Computed values

intermetallic MnFe₂Co (C2/m), -2.4% uniaxial strain along [100]
functional: PBE
longest Mn–X distance (X = first-shell neighbor): 2.475 Å
mean ε_trans: 0.654 %

manganese(II) iodide (C2/m), +3.6% uniaxial strain along [010]
functional: rev-vdW-DF2
longest Mn–X distance (X = first-shell neighbor): 2.911 Å
mean ε_trans: -0.950 %

NaMnF4 (P21/c), +2% biaxial strain in the (001) plane
functional: PBE
longest Mn–X distance (X = first-shell neighbor): 1.895 Å
strain perpendicular to the (001) plane: -1.518 %

manganese thiochromite (C2/m), +2.4% uniaxial strain along [010]
functional: PBEsol
longest Mn–X distance (X = first-shell neighbor): 2.477 Å
mean ε_trans: -0.507 %

CrMnSi2 (P21), +2% uniaxial strain along [010]
functional: PBE
longest Mn–X distance (X = first-shell neighbor): 2.846 Å
mean ε_trans: -0.464 %

MnOF (Pnma), -1% biaxial strain in the (100) plane
functional: rev-vdW-DF2
longest Mn–X distance (X = first-shell neighbor): 2.087 Å
strain perpendicular to the (100) plane: 1.005 %

intermetallic Mn₂IrCu (Pmmm), -2.4% uniaxial strain along [100]
functional: PBE
longest Mn–X distance (X = first-shell neighbor): 2.663 Å
mean ε_trans: 0.524 %

Mn₂Ni₄ZnGe (manganese nickel zinc germanide) (C2/m), -1.2% uniaxial strain along [001]
functional: PBEsol
longest Mn–X distance (X = first-shell neighbor): 2.632 Å
mean ε_trans: 0.472 %

Ba2MnVO6 (Pmm2)
functional: PBEsol
longest Mn–X distance (X = first-shell neighbor): 2.020 Å

CaMnTe₂ (calcium manganese telluride) (C2/m), -2.25% uniaxial strain along [010]
functional: PBE
longest Mn–X distance (X = first-shell neighbor): 2.986 Å
mean ε_trans: 0.626 %

intermetallic MnFeCoNi (P2/m), -2.25% biaxial strain in the (001) plane
functional: PBE
longest Mn–X distance (X = first-shell neighbor): 2.502 Å
strain perpendicular to the (001) plane: 0.618 %

MnFe2 (C2/m), -1.5% uniaxial strain along [100]
functional: PBEsol
remark: doubtful
longest Mn–X distance (X = first-shell neighbor): 2.450 Å
mean ε_trans: 0.286 %

MnGe3S2Se2 (Imm2), +3% biaxial strain in the (001) plane
functional: PBE
longest Mn–X distance (X = first-shell neighbor): 2.851 Å
strain perpendicular to the (001) plane: -0.711 %

Cd₂MnSeTe₂ (Imm2), -1% biaxial strain in the (001) plane
functional: PBEsol
longest Mn–X distance (X = first-shell neighbor): 2.694 Å
strain perpendicular to the (001) plane: 1.482 %

intermetallic NbMnIrNi (Pmm2)
functional: PBEsol
longest Mn–X distance (X = first-shell neighbor): 2.745 Å

intermetallic Cu₃Mn (Pmmm), +1.5% biaxial strain in the (001) plane
functional: PBEsol
longest Mn–X distance (X = first-shell neighbor): 2.597 Å
strain perpendicular to the (001) plane: -1.004 %